{"formula": "Gd4BiSbS4", "sg": "P4/mmm", "xc": "HISS", "density of states within about 0.2 eV of the Fermi level [states/eV per atom]": 0.264, "spin polarisation near the Fermi level [%]": 4.40, "largest spin moment on one atom [μB]": 7.021}
{"formula": "Ba2La2O5", "sg": "P4/mmm", "xc": "PBEsol", "mean electron mass [m_e]": 0.41}
{"formula": "GaZnRuIr", "sg": "F-43m", "case": "(110) biaxial strain, ε = +2%", "xc": "PBEsol", "density of states within about 0.2 eV of the Fermi level [states/eV per atom]": 0.959, "mean Fermi velocity [10⁵ m/s]": 4.241, "energy relative to the unstrained cell [meV/atom]": 12.33, "mean in-plane stress, positive in tension [GPa]": 7.234}
{"formula": "NbV15", "sg": "Cmmm", "xc": "r2SCAN", "density [g/cm³]": 6.536, "mean distance to the nearest neighbour [Å]": 2.567, "lattice constant a [Å]": 6.016, "lattice constant b [Å]": 8.472, "lattice constant c [Å]": 8.544, "mean distance from the Nb site to its 8 nearest neighbours [Å]": 2.641}